First-principles data

Formula; Theory; Remark; σ(ΔE) over sites per H for vacancy filling from H2(g), q_empty = 0, q_filled = +1, EF = E_CBM [eV]; σ(ΔE) over sites per H for vacancy filling from H2(g), q_empty = +2, q_filled = +1, EF = E_CBM [eV]
an O vacancy holding one H in amorphous InGaZnO4 (cooled at 3 K/ps); DD-PBE0; "a learned potential made the glass; not checked against measurements"; 0.39; 0.63